A surface Ru atom (bonded to O and 9 Ru, and to 2 C and Ru of the adsorbate; 1.0 Å below the adsorbate-free surface's top heavy atom; one of 3 alike) beside intact adsorbed tricarbonyl(2,3-dimethylbutadiene)ruthenium on Ru(0001), with a quarter layer of O in hcp hollows (2×2) (coverage 0.99 per nm²) was studied in PBEsol ΔSCF on r2SCAN+rVV10 geometries (remark: its lab check passed, but had no case like this; at best metastable, as a reacted form is lower), where its BE(Ru 3d5/2) relative to the Fermi edge with single-line experimental calibration equals 280.20 eV and its Ru 3d5/2 binding energy shift relative to the substrate peak equals 0.21 eV.